DFT-r2SCAN predicts that the (010) surface of Cd3O2S (Cc) (17.0 Å film) has an ionization energy of 6.18 eV.
DFT-PBEsol gives a film with its surfaces parallel to the (100) planes of CsBi2F7 (about 7 Å thick (on the ordered crystal's own axes), with Br for the outermost F) an ionization energy of 7.16 eV.